Computed values

K2Na5F (P-3m1), (01-11) surface
functional: r2SCAN meta-GGA
workfunction: 2.49 eV

MgBe<sub>3</sub>O<sub>4</sub> (P-43m)
functional: r2SCAN meta-GGA
G: 103 GPa
modulus of elasticity: 262 GPa

indium(II) sulfide (Pnnm)
functional: HSE06 with spin-orbit coupling where it matters, at 300 K
m*<sub>DOS</sub>,h (HSE06): 1.00 m₀

Cd3ZnSe4 (P-43m)
functional: strained cells' levels (r²SCAN, without spin-orbit coupling)
electron DP constant: 4.6 eV